Simulation summary

formula  case  method  remark  result
surface reaction CH3CH2CH2CH2_ads → CH3CH2CH2CH_ads + H_ads on single-crystal Ru(10-15)  -  harmonic transition-state theory on rev-vdW-DF2  this method missed its lab check on barriers  log10 k_fwd (s⁻¹) at 200 °C 8.9; log10 k_fwd (s⁻¹) at 300 °C 9.7; log10 k_fwd (s⁻¹) at 400 °C 10.2; log10 of the site-normalized backward rate constant in s⁻¹ at unit coverages, 300 °C 7.2
surface reaction Mo(CO)6* + O* ⟶ Mo(CO)5* + CO2* on the Mo(110) slab  -  harmonic transition-state theory on r²SCAN+rVV10//rev-vdW-DF2  the same calculation in rev-vdW-DF2 missed its lab check on barriers; a lower path, on which other bonds change too, may exist  log10 of the forward rate coefficient in s⁻¹ per surface site at 200 °C, for unit coverages of the reactants -6.4; log10 of the forward rate coefficient in s⁻¹ per surface site at 300 °C, for unit coverages of the reactants -2.9; log10 of the forward rate coefficient in s⁻¹ per surface site at 400 °C, for unit coverages of the reactants -0.4; log10 of the site-normalized backward rate constant in s⁻¹ at unit coverages, 300 °C -0.4
reaction Rh(cod)(Cp)* + H* → Rh(cod)* + CpH* on Rh(111) precovered with 5.1 H per nm²  1.57 nm² cell, cod: 1,5-cyclooctadiene  harmonic transition-state theory on r²SCAN+rVV10//rev-vdW-DF2  the same calculation in rev-vdW-DF2 missed its lab check on clean surfaces' barriers; the path may rise further; a lower path may have been missed; only an estimate, as no saddle converged; the slab's lower magnetic state isn't used; may be too fast, as any rise to the separated fragments isn't counted  log10 of the forward rate coefficient in s⁻¹ per surface site at 200 °C, for unit coverages of the reactants 4.0; log10 of the forward rate coefficient in s⁻¹ per surface site at 300 °C, for unit coverages of the reactants 5.6; log10 of the forward rate coefficient in s⁻¹ per surface site at 400 °C, for unit coverages of the reactants 6.7